Calculated properties

cubic NbIrCuAl [F-43m], substitutional tin impurity at the aluminum site (Sn(Al)), 1/8 substitution by DFT-LDA (remark: doubtful: it includes the strain energy of another functional's geometry) -> substitution energy 1.37 eV
rhombohedral Ag4GeSb3Te8 [R-3m], substitutional selenium impurity at the tellurium site (Se(Te)) (next to 3 Ag and 3 Sb), 1/16 substitution by DFT (PBEsol) -> substitution energy -0.17 eV